crystal, system, theory, remark, mean H-O ICOHP (added H bonded to 1 O) [eV], mean H-O bond order ICOBI (added H bonded to 1 O)
fluorinated MgO(111) (13.1 nm⁻² bridging F) after adsorption of 4.4 nm⁻² HF, A = 0.92 nm² per surface cell, r2SCAN+rVV10, "a rebuilt layer, which a real surface needn't reach; from a provisional projection", -9.60, 0.79